Task: estimate the DFT (PBEsol) result for FeH3Y [Cmcm].
Answer: volume 8.9 Å³/atom

Task: estimate the DFT (PBE) result for Cs4Te4Ti [P-421c].
Answer: volume 52.2 Å³/atom